## Au5La6Ge (space group Immm)
r2SCAN meta-GGA results
mean Bader basin volume (La): 22.9 Å³
mean Bader basin volume (Au): 30.8 Å³
mean Bader basin volume (Ge): 30.7 Å³

## Ni6MnNb (space group P4/mmm)
r2SCAN meta-GGA results
mean Bader basin volume (Nb): 12.0 Å³
mean Bader basin volume (Mn): 10.3 Å³
mean Bader basin volume (Ni): 11.8 Å³

## RbSbCl4 (space group P21/c)
r²SCAN+rVV10 results
mean Bader basin volume (Rb): 27.4 Å³
mean Bader basin volume (Sb): 22.8 Å³
mean Bader basin volume (Cl): 31.3 Å³

## ordered Rb0.5Na0.5HgI3 (space group R3)
r²SCAN+rVV10 results
mean Bader basin volume (Rb): 29.8 Å³
mean Bader basin volume (Na): 10.7 Å³
mean Bader basin volume (Hg): 30.4 Å³
mean Bader basin volume (I): 53.5 Å³

## TiYAs (space group I4/mmm)
r2SCAN meta-GGA results
mean Bader basin volume (Y): 17.1 Å³
mean Bader basin volume (Ti): 14.8 Å³
mean Bader basin volume (As): 29.3 Å³

## Zn11NiBa (space group C2/m)
r2SCAN meta-GGA results
mean Bader basin volume (Ba): 24.0 Å³
mean Bader basin volume (Ni): 14.4 Å³
mean Bader basin volume (Zn): 15.6 Å³

## GaCu2Ba (space group P63/mmc)
r2SCAN meta-GGA results
mean Bader basin volume (Ba): 30.5 Å³
mean Bader basin volume (Cu): 18.5 Å³
mean Bader basin volume (Ga): 22.3 Å³

## Zn5Ni6Si (space group Immm)
r2SCAN meta-GGA results
mean Bader basin volume (Ni): 11.8 Å³
mean Bader basin volume (Zn): 11.1 Å³
mean Bader basin volume (Si): 11.1 Å³

## CrW7 (space group R-3m)
r2SCAN meta-GGA results
mean Bader basin volume (W): 16.0 Å³
mean Bader basin volume (Cr): 11.3 Å³

## ULi2Cs2Se4 (space group C2/m)
r²SCAN+rVV10 results
mean Bader basin volume (Cs): 37.8 Å³
mean Bader basin volume (Li): 3.7 Å³
mean Bader basin volume (U): 21.1 Å³
mean Bader basin volume (Se): 39.4 Å³

## Cu2GdLa3O8 (space group P4mm)
r²SCAN+U results
mean Bader basin volume (La): 17.7 Å³
mean Bader basin volume (Gd): 14.3 Å³
mean Bader basin volume (Cu): 12.2 Å³
mean Bader basin volume (O): 13.0 Å³

## Eu2GeS4 (space group P21)
r2SCAN meta-GGA results
mean Bader basin volume (Eu): 20.4 Å³
mean Bader basin volume (Ge): 12.2 Å³
mean Bader basin volume (S): 29.8 Å³

## ZnRhYSi2 (space group I-4m2)
r2SCAN meta-GGA results
mean Bader basin volume (Y): 14.9 Å³
mean Bader basin volume (Rh): 19.9 Å³
mean Bader basin volume (Zn): 12.9 Å³
mean Bader basin volume (Si): 17.1 Å³

## Mg31NiO32 (space group Pm-3m)
r²SCAN+U results
mean Bader basin volume (Mg): 4.4 Å³
mean Bader basin volume (Ni): 8.7 Å³
mean Bader basin volume (O): 14.0 Å³

## K3OsN3 (space group Cmcm)
r2SCAN meta-GGA results
mean Bader basin volume (K): 21.3 Å³
mean Bader basin volume (Os): 23.9 Å³
mean Bader basin volume (N): 21.3 Å³

## SnCuPdNi (space group F-43m)
r2SCAN meta-GGA results
mean Bader basin volume (Ni): 12.7 Å³
mean Bader basin volume (Pd): 16.5 Å³
mean Bader basin volume (Cu): 11.8 Å³
mean Bader basin volume (Sn): 16.0 Å³